{"formula": "tetragonal Zr4N5", "sg": "#87", "case": "+1.6% biaxial strain in (001), no Poisson relaxation", "xc": "DFT (r2SCAN)", "density of states within about 0.2 eV of the Fermi level [states/eV per atom]": 0.210, "energy relative to the unstrained cell [meV/atom]": 7.797, "mean in-plane stress, positive in tension [GPa]": 5.896}